Simulation summary

When Sc2Mg5Sn2C (scandium magnesium tin carbide) (R-3m, No. 166) is calculated with DFT-PBEsol, the average volume per atom is 21.1 Å^3/atom.
We ran DFT-HSE06 on YAgTe2 (yttrium silver telluride) (P-3m1, No. 164) and found that its theoretical minimum vertical gap between the valence and conduction bands is 1.83 eV.
When BiInO4 (bismuth indium oxide) (Cmmm, No. 65) is calculated with DFT-HSE06, the theoretical energy band gap is 0.73 eV.
We ran PBEsol with the coupling to phonons on PdAsSe (P2_13, No. 198) and found that its Sommerfeld coefficient is 5.69 mJ/(mol K²).